At the r2SCAN level, the perfect a/2⟨110⟩ edge dislocation with a ⟨110⟩ line on {001} in InP (F4̄3m) (Burgers vector 1/2⟨110⟩, line along ⟨110⟩, glide plane (001), core structure: 5/7 ring, dipole array with cores 21 Å apart) (remark: not checked against measurements; the crystal between the cell's cores is strongly sheared) shows a length of the shortest indium-phosphorus bond at the In core of 2.47 Å, a largest In–P bond distance at the In core of 2.79 Å and an In–In bond distance in the In core of 2.74 Å.